DFT results

Q: What does PBE give for Ge substituting for Ga (site 3 of 5) in Ga5AlP3Sb3 (P3m1) (5% Ge) (remark: doubtful: the moment doesn't fit the electron count, so bands are partly filled on this k-mesh)?
A: The net μ_spin per cell is 0.553 Bohr magnetons and the largest on-site spin moment is 0.061 Bohr magnetons.

Q: What does PBEsol+D3(BJ) give for the (010) surface of NaNO2 (Imm2) (10.8 Å film)?
A: The ionization energy is 6.26 eV.

Task: estimate the PBEsol result for the (101) face of potassium iron arsenide KFe2As2 (#139) (thickness t = 3.6 Å).
Answer: mean nearest-neighbour (NN) spacing 2.505 Å, slab thickness d between the centres of the outermost atoms 2.661 Å and shortest interatomic distance d_min 2.298 Å

Task: estimate the PBEsol result for the (010) face of Cs2O6BrCl (#8) (thickness t = 6.4 Å).
Answer: ionization energy 6.44 eV